Calculated properties

Within rev-vdW-DF2, the surface reaction Co(CH2CCH2)(CO)2_ads → Co(CH2CCH2)(CO)_ads + CO_ads over Co(0001) (remark: this method missed its lab check; the saddle has no imaginary mode on a rigid slab; an earlier saddle may be higher) is found to have a transition-state energy relative to the adsorbed reactant of 0.07 eV.
Within r2SCAN ΔSCF on r2SCAN+rVV10 geometries, a surface In atom (bonded to 5 O, and to Cl of the adsorbate; 0.8 Å below the adsorbate-free surface's top heavy atom) beside reacted ZrCl4 (split into Cl3Zr (on In and O) and Cl (on In)) on bare (111) surface of cubic bixbyite In2O3 (adsorbate coverage of 0.56 per nm²) (remark: its lab check passed, but had no case like this; other products may be lower) is found to have an In 3d5/2 binding energy shift relative to the substrate peak of -0.08 eV, an In 3d5/2 CLS in the initial-state approximation, relative to the substrate peak of -0.18 eV and a screening component of the substrate-referenced indium 3d5/2 binding-energy shift of 0.10 eV.
an intermediate of the gas-phase reaction Ru(EtCp)(dmpd) + Si(NH2)4 → Ru(EtCp)(NH2) + Si(NH2)3(CH(C(CH2)(CH3))2) (singlet, with both the old and the new bonds; second reactant: a molecular model of an amino group; surface modeled: silicon nitride; dmpd: 2,4-dimethylpentadienyl) was studied in ωB97X-D3(BJ), where its entropy change from the isolated reactants at 298 K and 1 bar equals -207.5 J/(mol K), its Ru–N bond length (additional bond between the reactants) equals 2.12 Å, its MBO of the extra Ru–N bond between the two reactants equals 0.52 and its Σq_Hirshfeld (atoms of reactant 1) equals 0.06 e.
An O atom (in C4H10AlO; bonded to C and Al) of the adsorbed product of the step O-H* + AlMe2(OiPr) → O-AlMe(OiPr)* + CH4 on (2×1)-reconstructed Ge(100) surface with one Ge–OH and one Ge–H per dimer, all Ge–OH on the same side of the row (adsorbate coverage of 0.78 per nm²) was studied in r2SCAN+rVV10 (remark: the product may have lower forms), where its bond length d(O-C) equals 1.41 Å, its bond length d(O-Al) equals 1.73 Å and its height relative to the topmost heavy atom of the surface before adsorption equals 0.8 Å.
The band of the antisymmetric C-H stretch of CH3 bonded to O (the higher in wavenumber of 2 such; 3 modes per cell) at the reacting site after the step O-H* + O-Hf(OMe)3* → (O)2Hf(OMe)2* + MeOH (earlier: Hf(OMe)4 monomer binds at O-H and loses OMe as MeOH) on amorphous SiO2 slab bearing 4.1 OH per square nanometer of surface (simulation cell of 1.5 nm²) was studied in PBEsol (remark: one small patch, and a learned potential made the glass; the product may have lower forms), where its average bond length for the stretching mode equals 1.106 Å.
gaseous Mo(CO)5(PH3) (name: pentacarbonyl(phosphine)molybdenum) was studied in G0W0@ωB97X-D3(BJ)//ωB97X-D3(BJ) (remark: not checked against measurements), where its ionization energy of occupied level 7, counted from the highest, degenerate levels grouped equals 15.3 eV, its ionization energy of occupied level 8, counted from the highest, degenerate levels grouped equals 15.7 eV, its ionization energy of occupied level 9, counted from the highest, degenerate levels grouped equals 16.0 eV, its ionization energy of occupied level 10, counted from the highest, degenerate levels grouped equals 18.5 eV, its ionization energy of occupied level 11, counted from the highest, degenerate levels grouped equals 18.9 eV and its ionization energy of occupied level 12, counted from the highest, degenerate levels grouped equals 21.8 eV.
Within r2SCAN+rVV10, vacancy-compensated Al-doped Pca2₁ Hf0.25Zr0.75O2, Al on 6.25% of cation sites and vacancies on 1.56% of O sites (stress-free, one Zr23Hf7Al2O63 SQS, monodomain, 1 = long axis, 3 = polarization direction with fluorite as the nonpolar reference) (remark: not checked against measurements; functionals disagree widely) is found to have a piezoelectric coefficient e33 of -1.37 C m⁻².
Within r2SCAN+rVV10, a shorted capacitor of wurtzite AlN (0001) on Pt(111) and under Ti-ended TiN(111) (8 cation planes thick, fcc Pt and rock-salt TiN strained to fit the film, abrupt single-domain model) (remark: not checked against measurements; an electrode reconstructed; such voltages were far off in lab checks, mostly with the wrong sign) is found to have a top-minus-bottom electron barrier asymmetry at D = 0, expressed as a voltage of -1.11 V.
Si on Ga's site next to Zn on Ga's site in zinc-blende GaP [F-43m] (charge 0) was studied in r2SCAN, where its net atomic charge from Bader analysis for one P atom 1.3 Å from the center of the defect equals -1.06 e, its average Bader charge of 2 P atoms 3.0 Å from the defect center (lower-valued of 2 types at that distance) equals -1.03 e, its mean net Bader charge of 2 phosphorus atoms located 3.0 Å from the center of the defect (algebraically higher of 2 site types there) equals -0.80 e, its Ga Bader charge averaged over 4 atoms located 3.3 Å from the center of the defect equals 0.80 e, its net atomic charge from Bader analysis for one P atom 4.0 Å from the center of the defect equals -1.03 e and its net atomic charge from Bader analysis for one P atom 4.1 Å from the center of the defect equals -0.80 e.
An iridium atom occupying a zirconium lattice site (Ir_{Zr}) in monoclinic ZrO2 (charge 0, spin 1/2, about C1 symmetry, nucleus: O with 1 Ir at 1.98 Å and 2 Zr at 2.08 to 2.11 Å, 1.98 Å from the atom with the most spin) was studied in HSE06, where its smallest-magnitude principal value of the ¹⁷O hyperfine tensor equals 1.01 MHz, its intermediate-magnitude principal value of the ¹⁷O hyperfine tensor equals 3.79 MHz, its ¹⁷O HFC principal value A_ii (greatest in magnitude) equals -11.1 MHz and its core-polarization contribution to the ¹⁷O isotropic hyperfine coupling constant equals 1.75 MHz.
the reaction Ru(C6H6)(chd)* → Ru(cyclo[CH2CHCHCHCHCH])(C6H6)* + H* on Ru(10-15) precovered with 5.9 O per nm² (1.69 nm² cell, chd: 1,3-cyclohexadiene) was studied in rev-vdW-DF2 (remark: the barrier may be far too high, as the path may not begin at the reactant's lowest pose; the layer rearranges into a higher form than its reference, and a lower one may exist; the search may have missed a lower arrangement of the layer; the barrier may be too low, as DFT didn't follow the whole path), where its transition-state C–H bond length for the bond being broken equals 1.53 Å, its transition-state imaginary-mode wavenumber with immobile slab atoms, sign dropped equals 701 cm⁻¹, its net Bader charge of the adsorbate at the transition state equals -0.03 e and its ΔZPE‡ (forward) equals -0.17 eV.
An O atom (bonded to 2 In and 1 Zn; 3.72 Å from the defect) at interstitial H (charge -1; as a hydroxyl; nearest metals In at 2.5 Å, In at 2.6 Å, Zn at 2.6 Å, Zn at 2.7 Å and Zn at 2.7 Å) in amorphous In-Ga-Zn-O (In:Ga:Zn = 3:1:2) was studied in LAK on r2SCAN geometries (remark: such values missed their lab check; a learned potential made the glass; metals trap two of the electrons, and in HSE06 such forms are almost never as stable as charge +1; includes a lasting rearrangement of the glass), where its C_Q (e²qQ/h) of ¹⁷O equals 4.95 MHz.